DFT results

When the elementary step CHOH* + * → HCO* + H* on Rh(211) is calculated with harmonic transition-state theory on r2SCAN+rVV10//rev-vdW-DF2 (remark: the same calculation in rev-vdW-DF2 missed its lab check on barriers; the slab's lower magnetic state isn't used), the log10 k_f(200 °C) in s⁻¹ is 8.8, the log10 k_f(300 °C) in s⁻¹ is 9.7, the log10 k_f(400 °C) in s⁻¹ is 10.3 and the log10 of the reverse rate constant in s⁻¹ at 300 °C, per site at unit coverages is 4.2. We ran r2SCAN+rVV10 on a C atom (bonded to 3 H and N; C-N 1.46 Å) of intact adsorbed Hf(NMe2)4 on a-Si3N4 with 4.3 NH2 sites and 4.3 NH sites per nm² of surface (surface concentration Γ = 0.86 nm⁻²) (remark: one small patch, and a learned potential made the glass; the surface is metastable, as it has a lower form; a bond of the surface opens) and found that its minimum C–H bond length is 1.09 angstrom, its d_max(C–H) is 1.10 angstrom and its height above the topmost non-hydrogen atom of the adsorbate-free surface is 0.8 angstrom.